Calculated properties

Q: What does SevenNet-l3i5 (machine-learned potential) give for LaRu$_{2}$Ga$_{2}$B in P4/mmm?
A: The elastic tensor component C$_{44}$ is 37.14 GPa, the Poisson's ratio ν$_{H}$ in the Hill approximation is 0.319, the polycrystalline longitudinal sound velocity is 4.830 km/s, the S-wave velocity of the polycrystalline material is 2.489 km/s and the Debye temperature from elastic constants is 324.6 K.

Task: estimate the PBEsol result for Ga$_{4}$SnSb$_{2}$Se in I-42m.
Answer: elastic tensor component C$_{44}$ 34.75 GPa, Poisson's ratio ν$_{H}$ in the Hill approximation 0.263, polycrystalline longitudinal sound velocity 3.989 km/s, S-wave velocity of the polycrystalline material 2.263 km/s and Debye temperature from elastic constants 247.9 K

Q: What does PET-MAD-S 1.6 (machine-learned potential) give for Cd7HgTe8 in P3m1?
A: The elastic tensor component C$_{44}$ is 11.08 GPa, the Poisson's ratio ν$_{H}$ in the Hill approximation is 0.342, the polycrystalline longitudinal sound velocity is 3.083 km/s, the S-wave velocity of the polycrystalline material is 1.509 km/s and the Debye temperature from elastic constants is 153.9 K.

Q: What does PBEsol give for VMo$_{3}$ in Fm-3m?
A: The elastic tensor component C$_{44}$ is 90.28 GPa, the Poisson's ratio ν$_{H}$ in the Hill approximation is 0.314, the polycrystalline longitudinal sound velocity is 6.567 km/s, the S-wave velocity of the polycrystalline material is 3.421 km/s and the Debye temperature from elastic constants is 465.6 K.

Q: What does MACE-MPA-0 (machine-learned potential) give for TaRh$_{2}$Al$_{3}$ in P4mm?
A: The elastic tensor component C$_{44}$ is 107.7 GPa, the Poisson's ratio ν$_{H}$ in the Hill approximation is 0.349, the polycrystalline longitudinal sound velocity is 5.398 km/s, the S-wave velocity of the polycrystalline material is 2.598 km/s and the Debye temperature from elastic constants is 355.5 K.

Task: estimate the MACE-MPA-0 (machine-learned potential) result for In$_{2}$GeS in I-42d.
Answer: elastic tensor component C$_{44}$ 20.03 GPa, max. Γ phonon freq. (computed cell) 233.2 cm-1, Poisson's ratio ν$_{H}$ in the Hill approximation 0.353, polycrystalline longitudinal sound velocity 3.775 km/s, S-wave velocity of the polycrystalline material 1.799 km/s and Debye temperature from elastic constants 197.3 K

Q: What does PET-MAD-S 1.6 (machine-learned potential) give for NbRuCu$_{2}$ in P4/mmm?
A: The elastic tensor component C$_{44}$ is 98.29 GPa, the Poisson's ratio ν$_{H}$ in the Hill approximation is 0.339, the polycrystalline longitudinal sound velocity is 5.221 km/s, the S-wave velocity of the polycrystalline material is 2.575 km/s and the Debye temperature from elastic constants is 360.1 K.

Q: What does PET-OMat-S (machine-learned potential) give for ZrTiNbAu in P4mm?
A: The elastic tensor component C$_{44}$ is 55.90 GPa, the Poisson's ratio ν$_{H}$ in the Hill approximation is 0.361, the polycrystalline longitudinal sound velocity is 4.365 km/s, the S-wave velocity of the polycrystalline material is 2.034 km/s and the Debye temperature from elastic constants is 256.7 K.